Within PBEsol0+SOC, Y3LuO8 in Cm, no. 8 is found to have a computed band gap E_g of 6.5 eV. CuSnF6 in P-1, no. 2 (-4.5% uniaxial deformation along [010]) was studied in MN15, where its net magnetization equals 0.1 μ_B/atom. Within r2SCAN+SOC, TaPtGa in P63/mmc, no. 194 is found to have a D(E) averaged from about 0.2 eV below to about 0.2 eV above E_F of 0.622 states/eV per atom. Within DFT-PBEsol, MnFeO3 in R3, no. 146 is found to have an enthalpy of formation of -1.5 eV per atom. AgCuGa2S2Te2 in C2, no. 5 was studied in DFT-r2SCAN, where its electron effective mass equals 0.12 m_0. Within DFT-r2SCAN, Al8P4As3Sb in P3m1 (-1.5% uniaxial strain along [11-20]) is found to have a cell length a of 3.975 angstrom, a c lattice constant of 26.26 angstrom, a calculated density of 3.203 g/cm^3, a mean nearest-neighbour (NN) spacing of 2.408 angstrom, a shortest Sb nearest-neighbour distance of 2.548 angstrom and a largest Sb–ligand distance in the first coordination shell of 2.651 angstrom. Ca2Mg2SeS3 in Amm2, no. 38 was studied in SevenNet-0+D3(BJ) (machine-learned potential), where its highest Γ-point phonon frequency of the simulation cell equals 332.5 cm-1. LaRu2GeAs in I4mm, no. 107 was studied in optB86b-vdW, where its V/N equals 19 Å³/atom. Within DFT-r2SCAN, BaSe2S in P-421m, no. 113 (-2% uniaxial deformation along [100]) is found to have a lowest zone-centre optic mode frequency (negative when imaginary) of 64.13 cm-1. Within HISS+SOC, L12 TiPt3 in Pm-3m is found to have a D(E) averaged from about 0.2 eV below to about 0.2 eV above E_F of 0.193 states/eV per atom and a mean carrier speed at the Fermi energy of 3.589 10⁵ m/s. When SnSe2 (P-3m1) is measured, the band gap is 1.0 eV (n-type). Within HSE06+D3(BJ), CdI2-type tin diselenide is found to have a computed band gap E_g of 1.3 eV. Within DFT-HSE06, Al2SbAs in P4/mmm (+2.4% uniaxial strain along [110], other dimensions held) (remark: without LO-TO splitting) is found to have a maximum zone-center phonon frequency (no LO-TO splitting) of 261 cm-1. InCu in P63/mmc, no. 194 (at 20 GPa) was studied in DFT-HSE06, where its V/N equals 16 Å³/atom. CuTa2Sb3 in P-4m2, no. 115 was studied in DFT-r2SCAN, where its lowest zone-centre optic mode frequency (negative when imaginary) equals 84.25 cm-1. Ag2HgSnSTe3 in Cm, no. 8 was studied in DFT-HSE06, where its enthalpy of formation equals -0.2 eV per atom. Within r2SCAN+rVV10, sodium tin bromide (NaSnBr3) in Cmc21, no. 36 (biaxial ε_∥ = +1.5%, (010) plane) is found to have a V/N of 32 Å³/atom. MgZnO2 in P3m1 (4 + 4 superlattice) was studied in PET-MAD-S 1.6 (machine-learned potential), where its lattice thermal conductivity at room temperature, averaged over x, y and z equals 31.31 W/(m·K), its κ_ph(300 K) perpendicular to the c axis equals 39.98 W/(m·K), its phonon thermal conductivity along the c-axis at room temperature equals 13.96 W/(m·K) and its lattice thermal conductivity (κ_xx + κ_yy + κ_zz)/3 at room temperature with one isotope per element equals 34.19 W/(m·K). Within PET-MAD-S 1.6+D3(BJ) (machine-learned potential), Ca3Cd2Cu2As4 in P-3m1, no. 164 (-2.25% (11-20) biaxial strain, out-of-plane dimension fixed) is found to have an elastic strain energy of 9.791 meV/atom and a mean in-plane stress (negative in compression) of -3.494 GPa. Ga2SeTe2 in Cc, no. 9 was studied in DFT-r2SCAN, where its ε_∞ (isotropic average) equals 7.975 and its n_avg (long-wavelength limit, mean over directions) equals 2.824. Within SOGGA11, FePt5 in Cmmm, no. 65 is found to have a D(E) averaged from about 0.2 eV below to about 0.2 eV above E_F of 1.047 states/eV per atom, an electron spin polarization in an energy window around E_F of -19.62 % and a largest atomic spin magnetic moment of 3.253 μB. InAlPAs in Pmm2, no. 25 (-0.75% uniaxial deformation along [001]) was studied in r2SCAN+D3(BJ), where its V/N equals 24 Å³/atom. Within PET-OMat-S (machine-learned potential), Mg3Y6Cu2Ni in Cmmm, no. 65 (biaxial ε_∥ = -1%, (010) plane) (remark: without LO-TO splitting) is found to have a maximum zone-center phonon frequency (no LO-TO splitting) of 234 cm-1. In3AlAs2Sb2 in Pmm2, no. 25 (+3% uniaxial deformation along [010]) was studied in DFT (LDA), where its computed band gap E_g equals 0.0 eV. Within PET-OMAD-S (machine-learned potential), Zr2HfC2N in P-3m1, no. 164 is found to have a V/N of 12 Å³/atom.